First-principles data

a free-standing (-111) film of 5 cation layers cut from monoclinic (P21/c) ZrO2, with 3 NH3 taken up on each face per 44 Å² cell; r²SCAN+rVV10 (remark: not checked against measurements); percentage change from bulk in the separation of cation layers 1 and 2 (labelled from the surface inwards, mean of upper and lower faces) 0.3 %; percentage change from bulk in the separation of cation layers 2 and 3 (labelled from the surface inwards, mean of upper and lower faces) 0.4 %
free-standing (011) slab of polar orthorhombic (Pca21) Hf0.5Zr0.5O2 with 8 cation layers, polar c axis, layer-by-layer Hf/Zr ordering, 1 adsorbed HCl per face per 37 Å² surface unit cell; r²SCAN+rVV10 (remark: not checked against measurements; it may have no barrier to the lower form; only metastable); interlayer relaxation between cation layers 1 and 2 relative to the bulk (numbered from the positive polar surface) -13.9 %; interlayer relaxation between cation layers 2 and 3 relative to the bulk (numbered from the positive polar surface) 8.0 %; interlayer relaxation between cation layers 3 and 4 relative to the bulk (numbered from the positive polar surface) -1.9 %; interlayer relaxation between cation layers 4 and 5 relative to the bulk (numbered from the positive polar surface) 5.1 %; interlayer relaxation between cation layers 5 and 6 relative to the bulk (numbered from the positive polar surface) -5.4 %; interlayer relaxation between cation layers 6 and 7 relative to the bulk (numbered from the positive polar surface) 8.0 %
free-standing (010) slab of polar orthorhombic (Pca21) HfO2 with 6 cation layers, bulk P along [001], H2O surface density of 4 per 26 Å² on each of the two faces; r²SCAN+rVV10 (remark: not checked against measurements); percentage change from bulk in the separation of cation layers 1 and 2 (labelled from the surface inwards, mean of upper and lower faces) -1.4 %; percentage change from bulk in the separation of cation layers 2 and 3 (labelled from the surface inwards, mean of upper and lower faces) 0.0 %; percentage change from bulk in the separation of cation layers 3 and 4 (labelled from the surface inwards, mean of upper and lower faces) -0.2 %